Computed values

When the (010) surface of Ag2H2F5 in Immm (4.8 Å film) is calculated with HSE03 (remark: doubtful: it includes the strain energy of another functional's geometry), the surface energy is 0.08 J/m².

We ran PBEsol+D3 on the (001) surface of CsHg2GaTe4 in I222 (9.4 Å film) (remark: doubtful: it includes the strain energy of another functional's geometry) and found that its surface energy is 0.27 J/m².

We ran r2SCAN+rVV10 on the (010) surface of Ni2CuAl4 in Amm2 (6.9 Å film) (remark: doubtful: it includes the strain energy of another functional's geometry) and found that its surface energy is 2.24 J/m².

When the (001) surface of TiPd4Ni3Ge4 in P-42m (12.8 Å film) is calculated with HISS (remark: doubtful: it includes the strain energy of another functional's geometry), the surface energy is 0.92 J/m².

When a (100) slab of monoclinic Ga6PAs5 in C2 (film 17.9 angstroms in thickness) is calculated with HSE12 (remark: doubtful: it includes the strain energy of another functional's geometry), the surface energy is 0.70 J/m².

We ran HSE06 on a (110) slab of tetragonal TiNbWAl in P4mm (film 9.2 angstroms in thickness) (remark: doubtful: it includes the strain energy of another functional's geometry) and found that its surface energy is 2.51 J/m².

When the (100) surface of Rh3Cu in I4/mmm (7.5 Å film) is calculated with HSE06 (remark: doubtful: it includes the strain energy of another functional's geometry), the surface energy is 2.24 J/m².

When the (110) surface of MgCdTe2 in Pmc21 (4.0 Å film) is calculated with HSE06, the surface energy is 0.23 J/m².

We ran SOGGA on the (001) surface of LaBrI2 in P21/m (22.5 Å film) (remark: doubtful: it includes the strain energy of another functional's geometry) and found that its surface energy is 0.09 J/m².

When a (110) slab of monoclinic ordered InGa0.5Al0.5Se3 in C2/c (film 8.7 angstroms in thickness) is calculated with SevenNet-0+D3(BJ) (machine-learned potential), the surface energy is 0.59 J/m².

When a (001) slab of tetragonal Mn2Co in I4_1/amd (film 10.4 angstroms in thickness) is calculated with MEAM (force field) (remark: not the ground state), the surface energy is 1.81 J/m².

We ran r2SCAN+rVV10 on a (010) slab of orthorhombic Sc6IrCo5 in Cmmm (film 6.6 angstroms in thickness) (remark: doubtful: it includes the strain energy of another functional's geometry) and found that its surface energy is 2.10 J/m².